Calculated properties

| compound | case | theory | remark | change in specific resistance relative to the clean grain boundary [fΩ m²] | specific resistance [fΩ m²] | average reflection probability R [%] | area-normalised Landauer conductance, G/A [×10¹⁵ S/m²] |
|---|---|---|---|---|---|---|---|
| silver at the Σ5 [001](210) symmetrical tilt grain boundary in fcc copper | substitutional (Cu replaced), solute loading 1.17 atoms per nm² | LAK + Landauer transport | the same calculation in r2SCAN missed its lab check on pure metals' clean boundaries | 0.016 | 0.162 | 15.7 | 0.9728 |
| Ni at the (10-12)[1-210] symmetric tilt grain boundary in hcp Ru | substituting for Ru, 1.46 solute atoms per nm² | LAK + Landauer transport | the same calculation in r2SCAN missed its lab check on pure metals' clean boundaries; may not be converged | -0.025 | 0.525 | 47.9 | 0.9115 |
| O at the Σ3 (112)[1-10] symmetric tilt grain boundary (coherent twin) in bcc Mo | interstitial solute, areal density 8.22 nm⁻² | r²SCAN + Landauer transport | this method missed its lab check on pure metals' clean boundaries; may not be converged | 0.56 | 1.22 | 59.4 | 0.4866 |
| CsCl-type NiAl Σ5(210)[001] STGB decorated with O interstitials | 5.45 at/nm² of solute | LAK + Landauer transport | the same calculation in r2SCAN missed its lab check on pure metals' clean boundaries; the solute changed the boundary's structure; may not be converged | 0.746 | 1.60 | 61.8 | 0.3870 |
| Cu substituting for Al at the Σ9 (221)[1-10] symmetric tilt grain boundary in CsCl-type RuAl | 3.75 solute atoms per nm² | PBEsol + Landauer transport | the same calculation in r2SCAN missed its lab check on pure metals' clean boundaries; may not be converged | 0.31 | 1.13 | 60.9 | 0.5393 |